Computed values

formula  symmetry  case  method  remark  result
Pu2RuOsB8  Amm2  -  GGA-PBEsol  not the ground state  average DOS within approximately ±0.4 eV of the Fermi level 0.863 states/eV per atom; spin polarization near the Fermi level 70.19 %; largest on-site spin moment 4.117 μB; ΔE_mix vs. Cmmm PuOsB₄ and Cmmm PuRuB₄ -1.298 meV per atom
B11 AuTi  -  Sc_{Au}, sublattice concentration 1/16  HSE  -  average DOS within approximately ±0.4 eV of the Fermi level 0.429 states/eV per atom
Co₃NiPd  Cmcm  -  GGA-PBEsol  -  average DOS within approximately ±0.4 eV of the Fermi level 0.994 states/eV per atom; spin polarization near the Fermi level -59.10 %; largest on-site spin moment 1.801 μB
BaFe₂O₆Sr  P4/mmm  -  r²SCAN  -  average DOS within approximately ±0.4 eV of the Fermi level 0.167 states/eV per atom; spin polarization near the Fermi level 13.61 %; largest on-site spin moment 3.392 μB
CuNiRu₂  P4/mmm  V_{Cu} (q = 0), 36-atom host supercell  GGA-PBEsol  -  average DOS within approximately ±0.4 eV of the Fermi level 1.265 states/eV per atom
TaW4Mo3  Pmmm  -  GGA-PBEsol  -  average DOS within approximately ±0.4 eV of the Fermi level 0.458 states/eV per atom
CsCl-type ruthenium monosilicide  -  Pt_{Si}, sublattice concentration 1/16  DFT-LDA  -  average DOS within approximately ±0.4 eV of the Fermi level 0.269 states/eV per atom
WZr₅  P1̄  -  GGA-PBEsol  -  average DOS within approximately ±0.4 eV of the Fermi level 1.332 states/eV per atom
Hf4PtPd  P4/mmm  Al substituting for Pt, 1 in 4  r²SCAN  -  average DOS within approximately ±0.4 eV of the Fermi level 0.598 states/eV per atom
Hf3Ge2  P4/mbm  Mg substituting for Ge, 1 in 12  GGA-PBEsol  -  average DOS within approximately ±0.4 eV of the Fermi level 0.690 states/eV per atom
AuInSn  P6₃mc  -  TM  -  average DOS within approximately ±0.4 eV of the Fermi level 0.414 states/eV per atom
Y5Ga2Sn  Fmmm  Cd substituting for Sn, 1 in 4  GGA-PBEsol  doubtful: it relaxed to a cell whose proportions differ from the given one's by over 8%  average DOS within approximately ±0.4 eV of the Fermi level 1.107 states/eV per atom